When TiSn3S7Se (space group P3m1) (-1.6% uniaxial strain along [1-100]) is calculated with PBE+D3(BJ), the lattice constant a is 3.578 Å, the lattice constant c is 23.43 Å, the density is 4.479 g/cm³, the mean distance to the nearest neighbour is 2.531 Å, the shortest distance from S to its first shell of neighbours is 2.410 Å and the longest distance from S to its first shell of neighbours is 2.570 Å.
We ran PBEsol on trigonal ScGaAl2N4 (space group P3m1, #156) (P3m1 order with 40% unlike pairs) and found that its lattice constant a is 3.214 Å, its lattice constant c is 10.37 Å, its density is 4.024 g/cm³ and its mean distance to the nearest neighbour is 1.926 Å.
When HfTi2N3 (space group I4/mmm) is calculated with PBEsol, the lattice constant a is 3.058 Å, the lattice constant c is 12.98 Å, the density is 8.648 g/cm³ and the mean distance to the nearest neighbour is 2.089 Å.
Measurements on CdS (greenockite, hexagonal, P63mc) find a density of 4.82 g/cm³. We ran PBE on CdS (space group P63mc) and found that its lattice constant a is 4.197 Å, its lattice constant c is 13.69 Å, its density is 4.596 g/cm³, its mean distance to the nearest neighbour is 2.568 Å, its shortest distance from Cd to its first shell of neighbours is 2.567 Å and its longest distance from Cd to its first shell of neighbours is 2.571 Å.
When tetragonal SnCdO2 (space group P4mm, #99) is calculated with PBE+D3(BJ), the lattice constant a is 3.967 Å, the lattice constant c is 4.327 Å, the density is 6.418 g/cm³, the mean distance to the nearest neighbour is 2.220 Å, the shortest distance from O to its first shell of neighbours is 2.213 Å and the longest distance from O to its first shell of neighbours is 2.243 Å.
We ran PBEsol on orthorhombic HfTiSi4 (space group Amm2, #38) (+0.75% uniaxial strain along [100]) and found that its lattice constant a is 3.630 Å, its lattice constant b is 3.581 Å, its lattice constant c is 13.89 Å, its density is 6.230 g/cm³, its mean distance to the nearest neighbour is 2.531 Å and its shortest distance from Si to its first shell of neighbours is 2.412 Å.
We ran PBE on orthorhombic Pd3Nb2S8 (space group Pbam, #55) (-0.75% biaxial strain in the (001) plane) and found that its lattice constant a is 10.71 Å, its lattice constant b is 14.80 Å, its lattice constant c is 3.486 Å, its density is 4.579 g/cm³, its mean distance to the nearest neighbour is 2.371 Å and its shortest distance from Pd to its first shell of neighbours is 2.342 Å.
When orthorhombic Li5VO4 (space group Pmn21, #31) is calculated with PBE+U, the lattice constant a is 7.358 Å, the lattice constant b is 5.100 Å and the lattice constant c is 5.124 Å.
When orthorhombic RuCoNiSi6 (space group Imm2, #44) (at 16 GPa) is calculated with PBEsol, the lattice constant a is 3.684 Å, the lattice constant b is 5.450 Å, the lattice constant c is 11.20 Å, the density is 5.718 g/cm³, the mean distance to the nearest neighbour is 2.269 Å and the shortest distance from Ni to its first shell of neighbours is 2.272 Å.
When WVSe4 (space group P-6m2) is calculated with PBE+D3(BJ), the lattice constant a is 3.285 Å, the lattice constant c is 12.55 Å, the density is 7.795 g/cm³, the mean distance to the nearest neighbour is 2.507 Å, the shortest distance from Se to its first shell of neighbours is 2.479 Å and the longest distance from Se to its first shell of neighbours is 2.536 Å.
We ran PBE on monoclinic TiPt2NiSi4 (space group Pm, #6) (+2% uniaxial strain along [010]) and found that its lattice constant a is 5.475 Å, its lattice constant b is 3.577 Å, its lattice constant c is 6.078 Å, its density is 8.496 g/cm³, its mean distance to the nearest neighbour is 2.429 Å and its shortest distance from Pt to its first shell of neighbours is 2.425 Å.
We ran PBE+D3(BJ) on trigonal W4SSe7 (space group P3m1, #156) (+1.2% uniaxial strain along [1-100]) and found that its lattice constant a is 3.292 Å, its lattice constant c is 25.37 Å, its density is 9.275 g/cm³, its mean distance to the nearest neighbour is 2.515 Å, its shortest distance from Se to its first shell of neighbours is 2.533 Å and its longest distance from Se to its first shell of neighbours is 2.549 Å.
When orthorhombic AuSbSSe (space group Amm2, #38) (at 0.5 GPa) is calculated with PBEsol, the lattice constant a is 3.807 Å, the lattice constant b is 3.779 Å, the lattice constant c is 11.72 Å, the density is 8.462 g/cm³, the mean distance to the nearest neighbour is 2.634 Å and the shortest distance from Au to its first shell of neighbours is 2.499 Å.
When hexagonal TiCo (space group P-6m2, #187) is calculated with PBEsol, the lattice constant a is 2.821 Å, the lattice constant c is 3.756 Å, the density is 6.851 g/cm³ and the mean distance to the nearest neighbour is 2.486 Å.
When hexagonal AlTiGeN (space group P-6m2, #187) (at 3 GPa) is calculated with rev-vdW-DF2, the lattice constant a is 3.049 Å, the lattice constant c is 15.37 Å, the density is 4.332 g/cm³, the mean distance to the nearest neighbour is 2.348 Å, the shortest distance from Ti to its first shell of neighbours is 1.911 Å and the longest distance from Ti to its first shell of neighbours is 1.911 Å.
When hexagonal LuLaIr6B4 (space group P6/mmm, #191) (-3% uniaxial strain along [0001]) is calculated with PBE, the lattice constant a is 5.533 Å, the lattice constant c is 6.183 Å, the density is 15.30 g/cm³, the mean distance to the nearest neighbour is 2.356 Å, the shortest distance from B to its first shell of neighbours is 2.199 Å and the longest distance from B to its first shell of neighbours is 2.247 Å.